Calculated properties

Formula; Symmetry; Case; Method; Remark; VBM depth below vacuum [eV]; experiment
ordered Cd₀.₂Zn₀.₈S; R3m; (11-20) surface, t_film = 3.8 Å; PBE; -; 6.14; -
HgCd₂MgSe₄; Cm; (010) surface, t_film = 4.3 Å; PBEsol; -; 5.80; -
Sc₂GeHfO₇; Cm; (010) surface, t_film = 8.8 Å; r²SCAN+rVV10; -; 7.02; -
GaIn₅Se₆; -; ultrathin sheet; r²SCAN; doubtful; 6.18; -
AlInZnO₄; R3m; (11-20) surface, t_film = 8.2 Å; r²SCAN+D3(BJ); -; 6.23; -
BiSbTe₃; R3m; ultrathin sheet, 3L; PBEsol+D3(BJ); -; 4.65; -
CdZnSSe; R3m; (11-20) surface, 6.1 Å film; PBEsol; -; 5.79; -
WSeTe; -; sheet; PBE; doubtful; 5.27; -
GaBiCS; R3m; ultrathin sheet, 2L; SCAN; doubtful; 6.37; -
ordered Ga₀.₅Al₀.₅N; P3m1; (11-20) surface, t_film = 9.5 Å; HSE06@PBE; -; 6.71; -
BN; Fmm2; ultrathin sheet, 3L; rev-vdW-DF2; -; 5.88; -
In₅P₂AsSb₂; R3m; (11-20) surface, t_film = 8.7 Å; PBEsol; -; 4.86; -
PtSnS₂Se₂; C2/m; ultrathin sheet, 1-layer-thick film; HSE06@PBE; -; 5.95; -
ordered Cd₀.₅Zn₀.₅S; P3m1; (11-20) surface, t_film = 6.0 Å; LDA; -; 6.35; -
AlGa₅N₆; P31m; (10-10) surface, t_film = 14.4 Å; HSE06@PBE; -; 6.78; -
GaTe; -; ultrathin sheet; PBE; -; 5.30; -
SiSeS; -; sheet; PBEsol; -; 6.22; -
4H-SnS₂; P6₃mc; ultrathin sheet, 3L; PBE+D2; -; 6.66; SnS2 (P-3m1): ionisation energy = 6.54 eV
scheelite-type MoCaO₄; I4₁/a; (001) surface, t_film = 5.8 Å; MS2; -; 7.61; -
SrLi4CTe; R3m; (11-20) surface, 10.6 Å film; LDA; doubtful: the cells may differ in a second way, such as a distortion that only some of them made, so their differences needn't come from the stated change; 2.44; -
Zr2S2TeSe; -; sheet; HSE06; -; 5.31; -
AlInAsSb; R3m; (11-20) surface, t_film = 3.9 Å; PBEsol; -; 4.93; -
alpha-PbO2-type GeO₂; -; (100) surface, t_film = 4.4 Å; HSE06@PBE; -; 9.41; -
InGa2P3; P63mc; (10-10) surface, 3.4 Å film; AM05; -; 5.20; -
wurtzite MgO; P63mc; (11-20) surface, 13.2 Å film; HSE06; -; 6.74; MgO (Fm-3m): ionisation energy = 6.7 eV (MIES)
ScBiSe₂Te; R3m; ultrathin sheet, 1-layer-thick film; PBE+D3(BJ); doubtful; 5.66; -
ordered GaTe₀.₅Se₀.₅; P6₃mc; ultrathin sheet, 3L; HSE06@PBE; doubtful; 4.83; -
InSc₂N₃; P-3m1; (10-10) surface, t_film = 11.1 Å; r²SCAN; -; 3.74; -
cubic K3Sb; Fm-3m; (110) surface, 8.7 Å film; optB88-vdW; -; 2.21; K3Sb (phase not stated): ionisation energy = 2.6 eV (film, effective photoemission threshold of photocathode)
ordered Si₀.₅Sn₀.₅; Cm; (010) surface, slab thickness 8.4 Å, H-passivated; PBE; -; 4.57; -
SiO2; -; (001) film, about 9 Å thick; rev-vdW-DF2; -; 8.29; -
Ga₂AlAs₃; P3m1; (11-20) surface, t_film = 10.0 Å; HSE06@PBE; -; 5.46; -